formula & symmetry & functional & net magnetization [μB per atom] \\
\hline
monoclinic Ca3MgU2N6 & C2/m, No. 12 & DFT-r2SCAN & 0.0 \\
trigonal Ba2Cu2AlF11 & P3_2, No. 145 & DFT-r2SCAN & 0.0 \\